Computed values

1. CoMn (P4/mmm), fixed MnPd cell: DFT-PBEsol average nearest-neighbor distance 2.676 Å, average distance from the Co site to its 12 nearest neighbors 2.706 Å
2. WZrN2 (P4/mmm): DFT-PBE lattice parameter a 3.158 Å, c lattice constant 4.466 Å, mass density 11.30 g cm⁻³, average nearest-neighbor distance 2.233 Å